First-principles data

Within PET-OMat-S (machine-learned potential), LiAg2NbSe2S2 (P2) is found to have a formation energy of -0.69 eV per atom. Within DFT-HSE06, Ca2Pd3Sn2 (R3m) is found to have a formation energy of -0.80 eV per atom. InGaNSb (P21/m) was studied in DFT-PBEsol, where its formation energy equals 0.07 eV per atom. Within PET-OMat-S (machine-learned potential), Mg2Cd3S3Te2 (R3m) is found to have a formation energy of -0.76 eV per atom. PbSn4Se5 (R-3m) was studied in DFT-PBEsol, where its formation energy equals -0.47 eV per atom. Zr2NiAg (Fm-3m) was studied in SCAN (remark: doubtful: it includes the strain energy of another functional's geometry), where its formation energy equals -0.13 eV per atom. Within SCAN+rVV10, W2NbS3Se3 (Cm) (remark: doubtful: it includes the strain energy of another functional's geometry) is found to have a formation energy of -0.83 eV per atom. CrMo2Pd6Zn3 (Cmmm) was studied in DFT-HSE06 (remark: not the ground state), where its formation energy equals -0.36 eV per atom. Within DFT-PBEsol, Ga2SbB2P5 (Cm) is found to have a formation energy of -0.07 eV per atom. HgZnSe2 (R3m) was studied in MACE-MPA-0 (machine-learned potential), where its formation energy equals -0.44 eV per atom. Be2CdPbSe4 (I-4) was studied in DFT-HSE06, where its formation energy equals -0.67 eV per atom. Within MACE-MPA-0 (machine-learned potential), TaIrAuNi (I-4m2) is found to have a formation energy of -0.25 eV per atom. Within PET-OMAD-S (machine-learned potential), Ba2HgAsSb (P21/m) is found to have a formation energy of -0.85 eV per atom. Within MACE-MPA-0 (machine-learned potential), YAuO2 (P63/mmc) is found to have a formation energy of -2.36 eV per atom. TiIn3 (I4/mmm) was studied in DFT-r2SCAN, where its formation energy equals -0.13 eV per atom. Within RPA@PBEsol, L21 Co2FeIn (remark: doubtful: it includes the strain energy of another functional's geometry) is found to have a formation energy of 0.00 eV per atom. Cd3SeTe2 (P63mc) was studied in DFT-PBEsol, where its formation energy equals -0.43 eV per atom. Within HSE06+D3(BJ), Bi3SbO4F4 (Cm) is found to have a formation energy of -1.81 eV per atom. Er3Sb2Te (P-3m1) was studied in PET-OMat-S (machine-learned potential), where its formation energy equals -1.17 eV per atom. Within DFT (LDA), Ti3Pb (P63/mmc) is found to have a formation energy of -0.16 eV per atom. Within DFT-r2SCAN, In4NAs3 (Cm) is found to have a formation energy of -0.20 eV per atom. Hf2TiS3Se3 (P3m1) was studied in rVV10, where its formation energy equals -1.40 eV per atom. K2CaCd2Te4 (C2/m) was studied in r2SCAN+SOC, where its formation energy equals -1.13 eV per atom. WCo (Pmma) was studied in BLYP (remark: doubtful: it includes the strain energy of another functional's geometry), where its formation energy equals 0.13 eV per atom. Ga3PSb2 (Imm2) was studied in AM05, where its formation energy equals -0.19 eV per atom. Within SevenNet-l3i5+D3(BJ) (machine-learned potential), CsRbHgO2 (I4mm) is found to have a formation energy of -1.10 eV per atom. Sc4AsP2Te (Cmmm) was studied in SG4, where its formation energy equals -1.40 eV per atom. Within DFT (LDA), TiNi2 (Cmcm) (remark: doubtful: it includes the strain energy of another functional's geometry) is found to have a formation energy of -0.44 eV per atom. Within PET-OMAD-S (machine-learned potential), WSi2C3 (P3m1) is found to have a formation energy of 0.12 eV per atom. Within SevenNet-0 (machine-learned potential), OsOI2 (Immm) (remark: doubtful: it includes the strain energy of another functional's geometry) is found to have a formation energy of -0.42 eV per atom. Within SevenNet-0 (machine-learned potential), LuInO2F2 (Pc) is found to have a formation energy of -2.96 eV per atom. BaAu2Cu3 (P6/mmm) was studied in DFT (LDA), where its formation energy equals -0.22 eV per atom.